{"formula": "MgSiO3 post-perovskite", "sg": "Cmcm", "case": "gallium substituting for silicon, substituted fraction x = 1/6", "xc": "DFT-PBEsol", "a-axis length [angstrom]": 2.731, "unit-cell parameter b [angstrom]": 9.187, "c lattice constant [angstrom]": 6.719, "⟨d⟩ from the doped site to its 6 NNs [angstrom]": 1.958, "lattice volume change on a per-atom basis [%]": 3.025}
{"formula": "S1 Si1 Zr1", "sg": "P4/nmm", "case": "antimony substituting for silicon, substituted fraction x = 1/8", "xc": "DFT-PBEsol", "substitutional energy [eV]": 1.38}
{"formula": "Sr3AlO4F", "sg": "I4/mcm", "xc": "MN12-SX", "theoretical maximum gap around the Fermi energy [eV]": 5.968, "theoretical energy gap between occupied and unoccupied states [eV]": 5.968}
{"formula": "Fe2 Ti1 Zn20", "sg": "Fd-3m", "xc": "SCAN", "mean density of states in a window of roughly ±0.4 eV centred on EF [states/eV per atom]": 0.310}
{"formula": "Mo2 Ta1 Ti1", "sg": "P4/mmm", "case": "neutral molybdenum antisite on the tantalum site, 32-atom simulation cell, with respect to the elemental phases", "xc": "BEEF-vdW", "remark": "doubtful: it includes the strain energy of another functional's geometry", "defect formation enthalpy ΔHf [eV]": -0.10}
{"formula": "Mg1 Mn2 Rh3", "sg": "P4/mmm", "case": "(101) surface plane, d_slab = 11.4 Å", "xc": "DFT (r2SCAN)", "surface formation energy [J/m²]": 2.02}
{"formula": "Mo3 Ru5", "sg": "P-6m2", "case": "iron substituting for molybdenum (site 2 of 2), with 8.33% iron", "xc": "r2SCAN+rVV10", "mean density of states in a window of roughly ±0.4 eV centred on EF [states/eV per atom]": 0.899}
{"formula": "Ba3ScHf2O9", "sg": "P-3m1", "xc": "optB86b-vdW", "mean density of states in a window of roughly ±0.4 eV centred on EF [states/eV per atom]": 0.610}
{"formula": "B4 Mn2 Mo1", "sg": "Immm", "xc": "BEEF-vdW", "mean density of states in a window of roughly ±0.4 eV centred on EF [states/eV per atom]": 0.396, "spin polarisation of the electronic states near the Fermi level [%]": -25.45, "largest atomic spin magnetic moment [μ_B]": 1.899}
{"formula": "CaMg2Al2N4", "sg": "Cm", "case": "neutral Ca-on-Mg antisite (4-fold site), 27-atom cell", "xc": "DFT (r2SCAN)", "mean outward relaxation of the nearest neighbours around the defect [angstrom]": 0.122, "maximum host-atom displacement [angstrom]": 0.179}
{"formula": "Fe1 Ni4 Pd1", "sg": "C2/m", "case": "(100) surface plane, d_slab = 11.3 Å", "xc": "HSEsol", "mean density of states in a window of roughly ±0.2 eV centred on EF [states/eV per atom]": 0.295, "spin polarisation of the electronic states near the Fermi level [%]": -21.99, "largest atomic spin magnetic moment [μ_B]": 3.491}
{"formula": "Te4 Ti1", "sg": "P4/mcc", "case": "(110) surface plane, d_slab = 9.1 Å", "xc": "hybrid DFT (HSE06)", "IP [eV]": 4.91}
{"formula": "ThCr2Si2-type BaRu2As2", "sg": "I4/mmm", "xc": "DFT-PBEsol", "mean atomic volume [Å3/atom]": 20.8}
{"formula": "In2 Ta1 Ti3", "sg": "P-3m1", "xc": "DFT-PBEsol", "mean density of states in a window of roughly ±0.2 eV centred on EF [states/eV per atom]": 0.736, "modulus of rigidity (Hill average) [GPa]": 53.59, "Hill-averaged Young's modulus [GPa]": 141.4, "elastic constant C11 [GPa]": 207.6, "elastic constant C12 [GPa]": 119.0, "elastic constant C13 [GPa]": 71.26}
{"formula": "C1 Nb1 V2", "sg": "Cmcm", "case": "(010) surface plane, d_slab = 13.2 Å", "xc": "DFT (r2SCAN)", "electron work function [eV]": 3.94}
{"formula": "Cu1 Se3 Ti1 Tl1", "sg": "P2_1/m", "xc": "BEEF-vdW", "median optical transition energy [eV]": 2.253}
{"formula": "Cu3 Ge1", "sg": "P6_3/mmc", "case": "(10-10) surface plane, d_slab = 13.6 Å", "xc": "DFT-PBEsol", "electron work function [eV]": 4.69, "experiment": "Cu3 Ge1 (ε1, orthorhombic, Pmmn): work function = 4.47 eV (film, epitaxial on c-plane sapphire, average, calibrated against HOPG, KPFM)"}
{"formula": "Ir1 Pt2 Rh3 Ru1", "sg": "Cm", "xc": "DFT (LDA)", "mean atomic volume [Å3/atom]": 13.7}
{"formula": "Ag1 Ba1 Sb1", "sg": "I4_1md", "case": "(100) surface plane, d_slab = 7.1 Å", "xc": "DFT (r2SCAN)", "surface formation energy [J/m²]": 0.84}
{"formula": "CaRhCu4", "sg": "F-43m", "case": "neutral Rh vacancy, 24-atom cell, from the pure elements", "xc": "r2SCAN+D3(BJ)-ATM", "defect formation enthalpy ΔHf [eV]": 1.04}
{"formula": "As1 B6 N3 P2", "sg": "P3m1", "case": "neutral nitrogen vacancy (site 3 of 3), 48-atom simulation cell, with respect to the elemental phases", "xc": "DFT-PBEsol", "remark": "doubtful: the cell, or its vacuum, may be too small for this result", "defect formation enthalpy ΔHf [eV]": 4.32}
{"formula": "Bi1 O3 Sc1", "sg": "P-1", "case": "neutral oxygen vacancy (next to 1 Bi and 1 Sc), 30-atom simulation cell, with respect to the elemental phases", "xc": "MACE-MPA-0 (machine-learned potential)", "defect formation enthalpy ΔHf [eV]": 3.60}
{"formula": "Al3 Ir1 Pt2", "sg": "I4/mmm", "case": "neutral aluminum vacancy (next to 4 Al, 2 Ir and 6 Pt), 24-atom simulation cell, with respect to the elemental phases", "xc": "PET-OMat-S (machine-learned potential)", "defect formation enthalpy ΔHf [eV]": 1.65}
{"formula": "ordered BaAgAs0.5Sb0.5", "sg": "P-6m2", "case": "(11-20) surface plane, d_slab = 7.0 Å", "xc": "HISS", "conduction band minimum below the vacuum level [eV]": 3.31}